DFT results

formula & system & theory & remark & jump barrier into an adjacent nickel vacancy [eV] \\
\hline
substitutional niobium on an nickel site in a-Ni$_{55}$W$_{45}$ & site-averaged & RPBE on r²SCAN geometries & not checked against measurements; a learned potential made the glass; only 1 site gave a value; sites were chosen for an easy hop of the host's atom & 0.07 \\